## LaPbSbO6 (P312), at a pressure of 15 GPa
DD-r2SCANH results
calculated band gap: 5.13 eV

## AlGa3S2Se4 (Cm)
PBEsol results
volume: 27.1 Å³ per atom

## Y2C3N6 (C2/m), +2.4% (001) biaxial strain
PBEsol results
lowest optical phonon at the zone centre (negative if imaginary): 102.0 cm⁻¹
mean electronic relative permittivity: 4.526
long-wavelength refractive index (mean over directions): 2.127

## SrZrPd2 (P4/mmm), -1.5% (001) biaxial strain
PET-OMAD-S (machine-learned potential) results
remark: without LO-TO splitting
highest zone-center phonon frequency: 178 cm⁻¹

## K3InBr4 (I4/mmm)
LDA results
remark: without LO-TO splitting
highest zone-center phonon frequency: 140 cm⁻¹

## BaSrGa4S4Se4 (C222), at a pressure of 4 GPa
PBEsol results
remark: without LO-TO splitting
highest zone-center phonon frequency: 386 cm⁻¹

## BaSrZrNbO6 (F-43m)
MACE-MPA-0 (machine-learned potential) results
formation energy: -3.12 eV per atom

## Pt2B (P63/mmc), +2.25% (0001) biaxial strain
PBEsol results
remark: doubtful
energy relative to the unstrained cell: 13.48 meV/atom

## Ba2ZnCd3Al2Si2 (C2)
mBEEF results
density of states within about 0.4 eV of the Fermi level: 0.294 states/eV per atom

## CoNi2Fe3 (C2/m)
PBEsol+SOC results
density of states within about 0.4 eV of the Fermi level: 1.142 states/eV per atom
largest spin moment on one atom: 2.520 μB
largest orbital moment on one atom, in size: 0.062 μB

## PbBrI (R-3m), -2% biaxial strain in the (0001) plane
rVV10 results
volume: 38.4 Å³ per atom

## InAl4NAs4 (Imm2)
r2SCAN results
lowest optical phonon at the zone centre (negative if imaginary): 50.86 cm⁻¹

## orthorhombic Sb2Se3 (Pnma)
rVV10 results
lowest optical phonon at the zone centre (negative if imaginary): 12.28 cm⁻¹

## CoPtGeSi (Pmc21)
TPSS results
density of states within about 0.2 eV of the Fermi level: 0.227 states/eV per atom

## Nb2Ti2CN3 (Pm)
r2SCAN results
formation energy: -1.16 eV per atom

## ZrTiFeAl3 (R3m)
PET-OMat-S (machine-learned potential) results
shear modulus (Hill average): 69.94 GPa
Young's modulus (Hill average): 175.5 GPa
elastic constant C11: 206.0 GPa
elastic constant C12: 72.63 GPa
elastic constant C13: 76.81 GPa
elastic constant C33: 210.6 GPa